DFT results

CaAgCrCl$_{6}$ (P$\bar{3}$1c, no. 163) by r2SCAN+U → basal-plane hole effective mass 3.0 m₀, effective mass of holes in the c direction 1.6 m₀
Sr$_{3}$HoRhO$_{6}$ (R$\bar{3}$c, no. 167) by r2SCAN meta-GGA → basal-plane hole effective mass 4.9 m₀, effective mass of holes in the c direction 5.5 m₀
In$_{2}$V$_{3}$Cl$_{8}$ (C2/m, no. 12) by r2SCAN+U+rVV10 → hole eff. mass (5° from bc-plane normal) 7.4 m₀, effective hole mass along a direction tilted 5° from the c axis 11 m₀, hole effective mass along the b axis 24 m₀
FeAlCrO4 (C2/c) by r2SCAN+U → hole effective mass at 11° from the a axis 4.2 m₀, effective mass of holes at 11° to the ab-plane normal 7.5 m₀, hole effective mass along the b axis 15 m₀